DFT-PBE gives a thin film exposing the (110) face of Au (about 9 Å thick, with Ni for the outermost Au) an average DOS within approximately ±0.2 eV of the Fermi level of 1.202 states/eV per atom, an electron spin polarization in an energy window around EF of -66.29 % and a largest local magnetic moment (spin contribution) of 0.551 Bohr magnetons.
HSE06@PBE gives Li2TaNbO6 (R-3) a computed energy gap of 4.73 eV.